Computed values

an extra Rh atom in amorphous Zn2SiO4 (charge -1, Fermi level at mid-gap, mean over cells' lowest sites) was studied in HSE06 on r2SCAN geometries (remark: not checked against measurements; a learned potential made the glass; the glass settled further in some cells), where its formation energy with μ_Rh set to the energy of an isolated Rh atom equals -0.61 eV.
An O atom (bonded to 2 In and 2 Zn; 2.86 Å from the defect) at an O vacancy holding two H (charge 0; as two H on metals; the missing O was bonded to 1 In and 3 Zn; nearest metals Zn at 1.8 Å, In at 1.9 Å, Zn at 2.0 Å, Zn at 3.2 Å and Zn at 3.2 Å) in InGaZnO4 (amorphous, low density, 4.75 g/cm³) was studied in LAK on r2SCAN geometries (remark: such values missed their lab check; a learned potential made the glass; includes a lasting rearrangement of the glass), where its C_Q (e²qQ/h) of ¹⁷O equals 1.97 MHz.